First-principles data

Q: What does r²SCAN give for GeIn2SiSr [P3m1]?
A: The absorptive part ε2 of the interband dielectric function averaged from 800 to 2500 nm is 4.5.

Q: What does r²SCAN give for Ta2NbGa [P4/mmm]?
A: The absorptive part ε2 of the interband dielectric function averaged from 800 to 2500 nm is 39.

Q: What does r²SCAN give for Ga2TaZn [P4/mmm]?
A: The absorptive part ε2 of the interband dielectric function averaged from 800 to 2500 nm is 28.

Task: estimate the r²SCAN result for B2Ir2La [Fddd].
Answer: absorptive part ε2 of the interband dielectric function averaged from 800 to 2500 nm 17